DFT results

wolframite-type iron vanadate in P2/c by r²SCAN+U => net spin moment 0.0 μ_B/atom
RhCuAg2O4 in P2/m by r²SCAN+U => net spin moment 0.0 μ_B/atom
VCrCs2Br6 in C2/m by r²SCAN+U+rVV10 => net spin moment 0.0 μ_B/atom
ZnY4Te in Pnma by r2SCAN meta-GGA => net spin moment 0.0 μ_B/atom
Ir4Ni2Hf2B in I4/mmm by r2SCAN meta-GGA => net spin moment 0.0 μ_B/atom
VPuCsSe4 in P21/m by r²SCAN+rVV10 => net spin moment 0.9 μ_B/atom
UAuNaSe3 in Cmcm by r²SCAN+rVV10 => net spin moment 0.0 μ_B/atom
Rh2Ni5W in C2/m by r2SCAN meta-GGA => net spin moment 0.0 μ_B/atom
CrTi2V3(PO4)6 in P1 by r²SCAN+U => net spin moment 0.0 μ_B/atom
Zn6AuFe in P4/mmm by r2SCAN meta-GGA => net spin moment 0.0 μ_B/atom
Ta3CrB8 in P6/mmm by r2SCAN meta-GGA => net spin moment 0.0 μ_B/atom
Mn4VHf in R3m by r2SCAN meta-GGA => net spin moment 0.7 μ_B/atom